First-principles data

compound; space group; system; method; remark; relative total energy (P63mc phase taken as zero) [meV per atom]
delta-WN; P-6m2; -; LAK; doubtful: it includes the strain energy of another functional's geometry; 77.69
NiAs-type magnesium monosulfide; -; -; DFT (LDA); doubtful: it includes the strain energy of another functional's geometry; -56.57
HfCuSn; P63/mmc; -; DFT (LDA); doubtful: it includes the strain energy of another functional's geometry; 6.21
wurtzite carborundum; -; started as wurtzite; MEAM (force field); -; 4.22